Compound & Symmetry & System & Method & Result \\
\hline
PtZrGe & #216 & under 6 GPa & PBEsol on HSE06 bands + SOC & one-third of the trace of the electron mobility tensor at 300 K 69.56 cm²/Vs; hole mobility μ_h at 300 K (averaged over directions) 187.8 cm²/Vs \\
HgMgS2 & #115 & - & PBEsol on HSE06 bands + SOC & one-third of the trace of the electron mobility tensor at 300 K 206.3 cm²/Vs; basal-plane electron mobility at 300 K 204.7 cm²/Vs; electron mobility along the c axis at 300 K 209.6 cm²/Vs \\
HfSrN2 & #129 & - & PBEsol on HSE06 bands + SOC & one-third of the trace of the electron mobility tensor at 300 K 75.31 cm²/Vs; basal-plane electron mobility at 300 K 112.9 cm²/Vs; electron mobility along the c axis at 300 K 0.120 cm²/Vs \\
AlBN2 & #160 & - & PBEsol on HSE06 bands + SOC & one-third of the trace of the electron mobility tensor at 300 K 260.8 cm²/Vs; basal-plane electron mobility at 300 K 216.5 cm²/Vs; electron mobility along the c axis at 300 K 349.5 cm²/Vs; hole mobility μ_h at 300 K (averaged over directions) 39.85 cm²/Vs; μ_h (⊥ c, 300 K) 54.03 cm²/Vs; mobility of holes in the c direction at 300 K 11.48 cm²/Vs \\